{"compound": "ZrHf2Se2Te4", "space_group": "P3m1, trigonal", "system": "neutral vacancy on the Te sublattice (site 2 of 4), 36 atoms per supercell", "method": "rev-vdW-DF2", "mean density of states in a window of roughly ±0.4 eV centred on EF [states/eV per atom]": 0.319}
{"compound": "Zr-Fe-Co compound ZrFeCo4", "space_group": "F-43m, cubic", "system": "Fe-site Pt, 1 in every 4 substituted", "method": "r2SCAN+rVV10", "mean density of states in a window of roughly ±0.4 eV centred on EF [states/eV per atom]": 0.945, "spin polarisation of the electronic states near the Fermi level [%]": -58.06, "total magnetic moment per cell [μ_B]": 32.66, "largest local spin magnetic moment μ_spin [μ_B]": 3.138}
{"compound": "Hf2Nb2VC5 (hafnium niobium vanadium carbide)", "space_group": "R3m, rhombohedral", "system": "vanadium-site W, 1 in every 4 substituted", "method": "DFT (LDA)", "mean density of states in a window of roughly ±0.4 eV centred on EF [states/eV per atom]": 0.316}
{"compound": "Pt-Ni-Al compound PtNiAl3", "space_group": "P3m1, trigonal", "system": "Pt-site Ir, 1 in every 6 substituted", "method": "DFT-r2SCAN", "mean density of states in a window of roughly ±0.4 eV centred on EF [states/eV per atom]": 0.232}
{"compound": "Ti-Mo-Co compound TiMoCo6", "space_group": "Pmm2, orthorhombic", "system": "neutral vacancy on the Co sublattice (site 3 of 4), 32 atoms per supercell", "method": "vdW-DF-C09", "mean density of states in a window of roughly ±0.4 eV centred on EF [states/eV per atom]": 1.322, "spin polarisation of the electronic states near the Fermi level [%]": -8.06, "total magnetic moment per cell [μ_B]": 6.612, "largest local spin magnetic moment μ_spin [μ_B]": 0.600}
{"compound": "ordered MgIn4.5Ga0.5", "space_group": "P4/mmm, tetragonal", "system": "neutral In self-interstitial, 24 atoms per supercell", "method": "mBEEF", "remark": "doubtful", "mean density of states in a window of roughly ±0.4 eV centred on EF [states/eV per atom]": 0.369}
{"compound": "Ti-Co compound TiCo", "space_group": "Pm-3m, cubic", "system": "Co-site Pd, 1 in every 16 substituted", "method": "DFT-PBEsol", "mean density of states in a window of roughly ±0.4 eV centred on EF [states/eV per atom]": 1.163, "spin polarisation of the electronic states near the Fermi level [%]": 9.55, "largest local spin magnetic moment μ_spin [μ_B]": 0.789}
{"compound": "Cu2In3", "space_group": "P-3m1", "method": "DFT-HSE06", "mean density of states in a window of roughly ±0.4 eV centred on EF [states/eV per atom]": 0.294}
{"compound": "L12 Rh3V", "system": "vanadium-site Co, 1 in every 8 substituted", "method": "HSEsol", "mean density of states in a window of roughly ±0.4 eV centred on EF [states/eV per atom]": 0.468, "spin polarisation of the electronic states near the Fermi level [%]": -3.75, "total magnetic moment per cell [μ_B]": 4.198, "largest local spin magnetic moment μ_spin [μ_B]": 2.485}
{"compound": "Rh6SrSb3As", "space_group": "P-6m2, hexagonal", "method": "HISS", "mean density of states in a window of roughly ±0.4 eV centred on EF [states/eV per atom]": 0.325}
{"compound": "FeIrGa", "space_group": "P-62m", "system": "neutral Fe vacancy, 27-atom cell", "method": "r2SCAN+rVV10", "mean density of states in a window of roughly ±0.4 eV centred on EF [states/eV per atom]": 0.414, "spin polarisation of the electronic states near the Fermi level [%]": -15.23, "total magnetic moment per cell [μ_B]": 27.42, "largest local spin magnetic moment μ_spin [μ_B]": 3.268}
{"compound": "TaPd2", "space_group": "Immm", "system": "Si substituting for Pd, 1 in 18", "method": "r2SCAN+D3(BJ)-ATM", "mean density of states in a window of roughly ±0.4 eV centred on EF [states/eV per atom]": 0.507}
{"compound": "Sc2Nb3Ge3 (scandium niobium germanide)", "space_group": "Amm2, orthorhombic", "system": "Ge-site As (site 2 of 4), 1 in every 12 substituted", "method": "r2SCAN-L", "mean density of states in a window of roughly ±0.4 eV centred on EF [states/eV per atom]": 0.535}
{"compound": "Ta-Ru-Ni compound Ta5Ru6Ni", "space_group": "Immm, orthorhombic", "system": "neutral vacancy on the Ru sublattice (next to 1 Ni, 5 Ru and 7 Ta), 24 atoms per supercell", "method": "r2SCAN+rVV10", "mean density of states in a window of roughly ±0.4 eV centred on EF [states/eV per atom]": 0.547}
{"compound": "Rh-Cu compound RhCu7", "space_group": "Fm-3m, cubic", "system": "neutral interstitial N atom, 32 atoms per supercell", "method": "TM", "mean density of states in a window of roughly ±0.4 eV centred on EF [states/eV per atom]": 0.395}
{"compound": "HfTi5AlC3 (hafnium titanium aluminum carbide)", "space_group": "R3m, rhombohedral", "system": "Hf-site Nb, 1 in every 4 substituted", "method": "DFT-PBEsol", "mean density of states in a window of roughly ±0.4 eV centred on EF [states/eV per atom]": 0.513}